According to HSE06, a Si dangling bond (backed by three C) near the interface of SiO2 on 4H-SiC(1-100) (0.3 Å into the 4H-SiC from interface 1) (remark: one site in one model; shallow levels aren't counted) has a trap charge state in equilibrium with E_F at E_v of 4H-SiC of 1 e and a q at E_F = E_CBM (4H-SiC) of -1 e.